First-principles data

Calculations on PbBiInCl6 (space group P-31c) with r2SCAN shifted to the HSE06 gap + spin-orbit coupling yield a refractive index extrapolated to infinite wavelength of 2.11, an ε<sub>∞</sub> of 4.46, an index of refraction at 589 nm of 2.34, a zero-frequency electronic birefringence Δn(0) of 0.028, an optical birefringence at 589 nm of 0.033 and a photon energy hν at the 1 per micron onset of direct absorption of 2.14 eV.